formula & symmetry & theory & K0 [GPa] \\
\hline
cubic Ga₃RuLa & Pm-3m & DFT-r2SCAN & 107 \\
hexagonal FeB₃F₁₂ & P6₃/m & r2SCAN+U+rVV10 & 27 \\
hexagonal Co₁₂Ca₂P₇ & P-6 & DFT-r2SCAN & 183 \\
LaPd6Bi & P4/mmm & DFT-r2SCAN & 128 \\